Compound  Symmetry  System  Theory  DOS near EF (about ±0.4 eV) [states/eV per atom]
CaLaGaSi  Amm2  Ge replacing Si, 1 out of 7  BEEF-vdW  0.558